Simulation summary

[r²SCAN with HSE06 band edges] PbZrO3 (Pbam, no. 55), point defect Ca_Zr, Δμ_i = 0 for all elements, relative to the elemental phases (remark: not checked against measurements): E_form (E_F at midgap) = 3.17 eV, lowest-formation-energy charge state at midgap = -2 e